First-principles data

wurtzite BeO, fluorine incorporated on the oxygen sublattice (F_O), net spin 1 μB at charge 0 and 0 μB at charge -1 by HISS (remark: one charge is never the lowest (negative U); such barriers missed their lab check, and real ones can be far lower) -> classical electron-capture energy barrier from the crossing of the configuration-coordinate curves, initial charge 0 0.03 eV, ΔEb for e⁻ capture (Marcus), initial charge state 0 0.00 eV
clean wurtzite ZnO(10-10) slab, ordered monolayer of the phosphonic acid C12H11O3P (R-PO(OH)2 → RPO3H* + H*, R = biphenyl-4-yl, H* on a surface anion), 3.98 molecules per nm², 2 per cell by BEEF-vdW on rev-vdW-DF2 geometries (remark: this kind of calculation missed its lab check; such changes were mostly too negative; protons moved, so the layer isn't quite the equation's product) -> surface-dipole contribution to the work function change on coating (vacuum-level step, no band bending) -0.41 eV
Y at the Σ9 (221)[1-10] symmetric tilt grain boundary in fcc Cu, one solute atom per 0.77 nm² by DFT-r2SCAN (remark: this method missed its lab check) -> segregation energy at the most stable site, relative to a substitutional site in bulk Cu (negative = favorable segregation) -1.32 eV
the gas-phase dissociative electron attachment e⁻ + IrCp(CO)(thf) → IrCp(thf)⁻ (as loosely held pieces) + CO, thf: tetrahydrofuran by B2GP-PLYP-D3(BJ)//ωB97X-D3(BJ) (remark: not checked against measurements; a ground state's spin is unsure) -> thermodynamic threshold (T = 0 K) 3.00 eV
Ga2O3 in the amorphous state, O atom (bonded to 3 Ga; 3.14 Å from the defect) at an O vacancy holding one H (charge +1; as H on metal; the missing O was bonded to 3 Ga; nearest metals Ga at 2.0 Å, Ga at 2.0 Å, Ga at 2.2 Å, Ga at 3.1 Å and Ga at 3.3 Å) by DFT-r2SCAN (remark: such values missed their lab check; a learned potential made the glass; the sign means little, as η is near 1) -> ¹⁷O quadrupole coupling constant (C_Q) -4.72 MHz, EFG asymmetry parameter η 0.99
HCN on the Al-precovered (14.3 atoms nm⁻²), Al/Co-terminated CoAl(110) surface, 0.91 nm² cell by rev-vdW-DF2 (remark: this method missed its lab check on clean surfaces) -> ΔE_ads (negative for stable adsorption) -1.70 eV, change in adsorption energy relative to the clean surface (positive = weaker binding) 0.59 eV
nitrided SiO2 on Si(001), Si dangling bond (backed by three O) with P in place of the Si (charge 0; 5.9 Å into the amorphous SiO2 from the interface; nearest its centre are P at 0.0 Å, O at 1.6 Å and O at 1.6 Å) in a stack by PBEsol on HSE06 geometries (remark: atoms' shifts narrowly missed their lab check; one small model of the interface) -> defect-induced ΔEB(O 1s) (initial state, averaged over 2 atoms 1.6 Å from the defect center, lower of 2 distinct values there) 0.33 eV, defect-induced O 1s core-level binding energy shift (initial-state approximation, single atom at 1.6 Å from the defect centre, higher-valued of 2 groups there) 0.38 eV, initial-state Si 2p BE with the defect minus that without it, for one atom 2.9 Å from the defect center 0.14 eV, initial-state Si 2p BE with the defect minus that without it, for one atom 3.0 Å from the defect center 0.15 eV, initial-state Si 2p BE with the defect minus that without it, for one atom 3.1 Å from the defect center 0.15 eV, initial-state O 1s BE with the defect minus that without it, for one atom 3.2 Å from the defect center 0.02 eV
Pt (Fm-3m, #225), He at a vacancy trap site by RPBE on rescaled r2SCAN geometries (remark: not checked against measurements; run without spin, though r2SCAN would give the crystal moments) -> common logarithm of the vacancy content per matrix atom that puts half of the He in He–vacancy complexes at 100 °C -48.5, common logarithm of the vacancy content per matrix atom that puts half of the He in He–vacancy complexes at 400 °C -26.6, common logarithm of the vacancy content per matrix atom that puts half of the He in He–vacancy complexes at 800 °C -16.4
hexagonal wurtzite Zn0.67Mg0.33O with 4.17% anion-site Se doping, stress-free, one quasi-random Zn32Mg16O46Se2 cell by r2SCAN+rVV10 -> effective coordination number of zinc 3.8, mean bond length around Zn 1.981 angstrom, effective coordination number of magnesium 4.0, mean bond length around Mg 1.970 angstrom, effective coordination number of oxygen 4.0, mean bond length around O 1.974 angstrom
Q³ α-cristobalite SiO2(101) surface (4.9 SiOH nm⁻²), band of the O-H stretch of OH bonded to Hf and Si (one mode per cell) at the reacting site before the step Hf-O-H* + Hf(NMe2)4 → Hf-O-Hf(NMe2)3* + HNMe2 (earlier: HfCl4 binds at O-H and loses Cl as HCl, then H2O replaces the grafted group's Cl with OH, releasing HCl (three times)), 1.6 nm² cell by DFT-PBEsol (remark: not checked against measurements) -> infrared intensity I⊥ (per cell, field perpendicular to the surface plane) 23 km/mol
dimerized (100) surface of Si0.5Ge0.5 with (2×1) periodicity and one hydrogen atom adsorbed on each dimer atom, Si atom (in C4H12NSi; bonded to 2 H and N, and to Si of the surface) of the adsorbed product of the step Si-H* + SiH2(NEt2)2 → Si-SiH2(NEt2)* + HNEt2, coverage 0.82 per nm² by PBEsol ΔSCF on r2SCAN+rVV10 geometries (remark: not checked against measurements; one random arrangement of the alloy; the product may have lower forms) -> ΔBE Si 2p3/2 vs. isolated SiH2(NEt2)2 molecule (Si bonded to 2 H and 2 N) -1.20 eV
gas-phase reaction Fe(C5Me5)2 → Fe(C5Me5) + C5Me5 by a collision-limit estimate on PBE0-D3(BJ) (remark: not checked against measurements; the functionals disagree widely) -> upper-limit estimate of log10(k∞ / s⁻¹) at T = 200 °C -19.4, upper-limit estimate of log10(k∞ / s⁻¹) at T = 300 °C -11.9, upper-limit estimate of log10(k∞ / s⁻¹) at T = 400 °C -6.7
OH-terminated m-ZrO2(-111) (4.5 bridging OH nm⁻²), Cl atom (in Cl4Ta; bonded to Ta, and to Zr of the surface; accepting an H bond from O; Cl-Ta 2.63 Å, Cl-surface Zr 2.75 Å) of the adsorbed product of the step O-H* + TaCl5 → O-TaCl4* + HCl, coverage 0.75 per nm² by HSE06 ΔSCF on r2SCAN+rVV10 geometries (remark: its lab check passed, but had no case like this; the product may have lower forms) -> Cl 2p3/2 binding energy (referenced to the vacuum level of the adsorbate-free surface, calibrated to one measured line) 203.14 eV
zircon-type ZrSiO4, vacancy-hydrogen pair (V_O–H_i), charge 0, spin 1/2, about Cs symmetry, nucleus: O with 1 Si at 1.63 Å and 2 Zr at 2.18 to 2.20 Å, 2.18 Å from the atom with the most spin by r2SCAN on HSE06 geometries (remark: this charge is never the stable one) -> Voronoi atomic spin population ρ 0.041 electrons
4H-SiC, aluminum-boron pair (Al_Si–B_Si), 4H polytype, charge -1, spin 1/2, on the hexagonal site of Si and the quasi-cubic site of Si, about Cs symmetry, nucleus: B with 3 C at 1.60 to 1.66 Å, part of the defect, 2.5 Å from the atom with the most spin by PBEsol on HSE06 geometries -> ¹¹B isotropic HFCC 3.80 MHz, axial part b of the boron-11 hyperfine tensor (where A∥ = a + 2b) 0.63 MHz, CQ(¹¹B) 3.45 MHz, Voronoi atomic spin population ρ 0.011 electrons
the gas-phase abstraction YCl3 + CH3 → YCl2 + CH3Cl by transition-state theory with Eckart tunneling on PBE0-D3(BJ)//ωB97X-D3(BJ) (remark: not checked against measurements) -> log10 of the high-pressure-limit rate constant (cm³ molecule⁻¹ s⁻¹) at 100 °C -30.7, log10 of the high-pressure-limit rate constant (cm³ molecule⁻¹ s⁻¹) at 200 °C -26.1, log10 of the high-pressure-limit rate constant (cm³ molecule⁻¹ s⁻¹) at 300 °C -23.2, log10 of the high-pressure-limit rate constant (cm³ molecule⁻¹ s⁻¹) at 400 °C -21.4